## Co10SiGe (C2/m)
GGA-PBEsol results
remark: doubtful: it relaxed to a cell whose proportions differ from the given one's by over 8%
energy of mixing from Co5Ge and Co5Si in the Cmmm structure: 2.509 meV/atom
Poisson's ratio (Hill average): 0.312
longitudinal speed of sound in a polycrystal: 6.235 km/s
transverse speed of sound in a polycrystal: 3.259 km/s
elastic Debye temperature: 495.4 K